Calculations on TlCu3S2 in C2/m with derived from our DFT code (r2SCAN) and from the RPA on formation and cohesion (on r2SCAN's orbitals) yield a random-phase approximation energy of formation relative to the DFT value of -0.04 eV per atom.

With derived from our DFT code (r2SCAN) and from the RPA on formation and cohesion (on r2SCAN's orbitals), we obtain for CoMoB in Pnma a random-phase approximation energy of formation relative to the DFT value of -0.021 eV per atom.

With derived from VASP (r2SCAN) and from the RPA on formation and cohesion (on r2SCAN's orbitals), we obtain for calcium ruthenium trioxide in Pnma a random-phase approximation energy of formation relative to the DFT value of 0.13 eV per atom.

Calculations on Ag2MgSiSe3S in Cm with derived from our DFT code (r2SCAN) and from the RPA on formation and cohesion (on r2SCAN's orbitals) yield a random-phase approximation energy of formation relative to the DFT value of -0.01 eV per atom.

With derived from our DFT code (r2SCAN) and from the RPA on formation and cohesion (on r2SCAN's orbitals), we obtain for GaTa3C2 in P63/mmc a random-phase approximation energy of formation relative to the DFT value of -0.03 eV per atom.

With derived from VASP (r2SCAN) and from the RPA on formation and cohesion (on r2SCAN's orbitals), we obtain for PdSn in Pm-3m a random-phase approximation energy of formation relative to the DFT value of -0.14 eV per atom.

Calculations on cubic perovskite NbBaO3 in Pm-3m with derived from our DFT code (r2SCAN) and from the RPA on formation and cohesion (on r2SCAN's orbitals) yield a random-phase approximation energy of formation relative to the DFT value of 0.056 eV per atom.

Calculations on ScMg2Zn in I4/mmm with derived from VASP (r2SCAN) and from the RPA on formation and cohesion (on r2SCAN's orbitals) yield a random-phase approximation energy of formation relative to the DFT value of 0.035 eV per atom.

Calculations on GeSiS4 in I-4 with derived from ABINIT (r2SCAN) and from the RPA on formation and cohesion (on r2SCAN's orbitals) yield a random-phase approximation energy of formation relative to the DFT value of -0.02 eV per atom.

Calculations on stannite GaZn2CuS4 with derived from ABINIT (r2SCAN) and from the RPA on formation and cohesion (on r2SCAN's orbitals) yield a random-phase approximation energy of formation relative to the DFT value of -0.03 eV per atom.

With derived from VASP (r2SCAN) and from the RPA on formation and cohesion (on r2SCAN's orbitals), we obtain for Hf2Mg in P63/mmc a random-phase approximation energy of formation relative to the DFT value of 0.00 eV per atom.

Calculations on Y6CaS8 in Fm-3m with derived from our DFT code (r2SCAN) and from the RPA on formation and cohesion (on r2SCAN's orbitals) yield a random-phase approximation energy of formation relative to the DFT value of 0.038 eV per atom.

With derived from our DFT code (r2SCAN) and from the RPA on formation and cohesion (on r2SCAN's orbitals), we obtain for Y6LiS8 in Fm-3m a random-phase approximation energy of formation relative to the DFT value of 0.029 eV per atom.

Calculations on Al6Co in Cmcm with derived from our DFT code (r2SCAN) and from the RPA on formation and cohesion (on r2SCAN's orbitals) yield a random-phase approximation energy of formation relative to the DFT value of -0.016 eV per atom.

Calculations on calcite-type FeBO3 in R-3c with derived from our DFT code (r2SCAN) and from the RPA on formation and cohesion (on r2SCAN's orbitals) yield a random-phase approximation energy of formation relative to the DFT value of -0.035 eV per atom.

Calculations on cristobalite-type germanium(IV) oxide in P41212 with derived from our DFT code (r2SCAN) and from the RPA on formation and cohesion (on r2SCAN's orbitals) yield a random-phase approximation energy of formation relative to the DFT value of -0.06 eV per atom.

With derived from our DFT code (r2SCAN) and from the RPA on formation and cohesion (on r2SCAN's orbitals), we obtain for ZnCo8 in I4/mmm a random-phase approximation energy of formation relative to the DFT value of 0.091 eV per atom.

Calculations on PbLi2GeS4 in I-42m with derived from our DFT code (r2SCAN) and from the RPA on formation and cohesion (on r2SCAN's orbitals) yield a random-phase approximation energy of formation relative to the DFT value of -0.02 eV per atom.

Calculations on LaCu3Ru4O12 in Im-3 with derived from VASP (r2SCAN) and from the RPA on formation and cohesion (on r2SCAN's orbitals) yield a random-phase approximation energy of formation relative to the DFT value of 0.12 eV per atom.

Calculations on ZnTi2N MAX phase with derived from our DFT code (r2SCAN) and from the RPA on formation and cohesion (on r2SCAN's orbitals) yield a random-phase approximation energy of formation relative to the DFT value of 0.108 eV per atom.

Calculations on Al3ScN4 in Amm2 with derived from VASP (r2SCAN) and from the RPA on formation and cohesion (on r2SCAN's orbitals) yield a random-phase approximation energy of formation relative to the DFT value of 0.055 eV per atom.

Calculations on ZnSc4S2 in Cmcm with derived from our DFT code (r2SCAN) and from the RPA on formation and cohesion (on r2SCAN's orbitals) yield a random-phase approximation energy of formation relative to the DFT value of 0.068 eV per atom.

Calculations on cubic dimagnesium germanide with derived from our DFT code (r2SCAN) and from the RPA on formation and cohesion (on r2SCAN's orbitals) yield a random-phase approximation energy of formation relative to the DFT value of -0.029 eV per atom.

With derived from our DFT code (r2SCAN) and from the RPA on formation and cohesion (on r2SCAN's orbitals), we obtain for ZnTi3O in Cmcm a random-phase approximation energy of formation relative to the DFT value of 0.063 eV per atom.

Calculations on BiMoO4 in Cmcm with derived from our DFT code (r2SCAN) and from the RPA on formation and cohesion (on r2SCAN's orbitals) yield a random-phase approximation energy of formation relative to the DFT value of 0.108 eV per atom.

Calculations on In2Co in Fm-3m with derived from our DFT code (PBEsol) and from the RPA on formation and cohesion (on r2SCAN's orbitals) yield a random-phase approximation energy of formation relative to the DFT value of 0.00 eV per atom.

Calculations on ZnV3 in Cmmm with derived from our DFT code (PBEsol) and from the RPA on formation and cohesion (on r2SCAN's orbitals) yield a random-phase approximation energy of formation relative to the DFT value of 0.022 eV per atom.

Calculations on elpasolite GaKRb2F6 in Fm-3m with derived from our DFT code (r2SCAN) and from the RPA on formation and cohesion (on r2SCAN's orbitals) yield a random-phase approximation energy of formation relative to the DFT value of 0.039 eV per atom.

With derived from VASP (r2SCAN) and from the RPA on formation and cohesion (on r2SCAN's orbitals), we obtain for In2Nb3ZrC2 in P3m1 a random-phase approximation energy of formation relative to the DFT value of 0.001 eV per atom.

With derived from our DFT code (r2SCAN) and from the RPA on formation and cohesion (on r2SCAN's orbitals), we obtain for silver orthothioarsenite in R3c a random-phase approximation energy of formation relative to the DFT value of 0.02 eV per atom.

Calculations on Rb2GeS3 in C2/m with derived from our DFT code (r2SCAN) and from the RPA on formation and cohesion (on r2SCAN's orbitals) yield a random-phase approximation energy of formation relative to the DFT value of -0.022 eV per atom.

Calculations on PdTe5 in P2/m with derived from our DFT code (r2SCAN) and from the RPA on formation and cohesion (on r2SCAN's orbitals) yield a random-phase approximation energy of formation relative to the DFT value of 0.013 eV per atom.